compound; case; theory; remark; N-Si distance in the transition state (breaking bond) [Å]; magnitude of the transition state's imaginary frequency (rigid slab) [cm-1]; net Bader charge on the adsorbate in the transition state [e]; zero-point correction to the forward barrier [eV]
reaction SiH3N(CH3)2* → N(CH3)2* + SiH3* on Si-terminated PtSi(011) (axes b < a < c) precovered with 3.8 N(CH3)2 per nm²; slab area 1.58 × 10⁻¹⁴ cm² per cell; rev-vdW-DF2; -; 2.04; 189; -0.30; -0.06
the reaction SiH3N(CH3)2* → N(CH3)2* + SiH3* on Si-terminated tetragonal WSi2(112) precovered with 14.5 F per nm²; 1.24 nm² cell; rev-vdW-DF2; "the layer has a lower arrangement that the search missed; the barrier may be too high, as the path starts above the reactants' lowest state; the surface itself rearranges; the layer rearranges into a higher form than its reference, and a lower one may exist; may include a further rebuilding of the surface"; 2.47; 127; -0.20; -0.10
reaction SiH3N(CH3)2* → N(CH3)2* + SiH3* on Si-terminated IrSi(011) (axes b < a < c) precovered with 7.6 Si per nm²; slab area 1.57 × 10⁻¹⁴ cm² per cell; rev-vdW-DF2; -; 2.53; 108; -0.44; -0.06